Calculated properties

La3In4Ge (I4/mcm, tetragonal), Tl_In, 1 out of 16
functional: hybrid DFT (HSE06)
substitution energy: 0.2 eV

Mo3Al8 (C2/m, monoclinic), Ga_Al (site 4 of 4), 1 out of 24
functional: DFT (PBEsol)
remark: doubtful: the average over energy may be far from the value at the Fermi level itself, and can even change the other way
density of states within about 0.4 eV of the Fermi level: 0.202 states/eV per atom

(010) Y6CuSe3S2 surface (C2/m, monoclinic), t_film = 5.9 Å
functional: HISS
calculated band gap: 0.0 eV

Ca2RhNiGe2 (P-4m2, tetragonal), Ag_Rh, 1 out of 4
functional: DFT (PBEsol)
substitution energy: 1.2 eV

tetragonal YC2, W_Y, 1 out of 16
functional: MS1
remark: doubtful: it includes the strain energy of another functional's geometry
substitution energy: 5.0 eV

Mo2CSi (P-6m2), (11-20) surface, 7.4 Å film
functional: r2SCAN+SOC
density of states within about 0.2 eV of the Fermi level: 0.536 states/eV per atom

scheelite-type CaMoO4 (I4_1/a, tetragonal), Er_Ca, 1 out of 4
functional: DFT (r2SCAN)
remark: doubtful: it includes the strain energy of another functional's geometry
substitution energy: -1.0 eV

TiTaMo2 (P4/mmm, tetragonal), substitutional vanadium on the Ta site, 1 out of 8
functional: HSE12
density of states within about 0.4 eV of the Fermi level: 0.775 states/eV per atom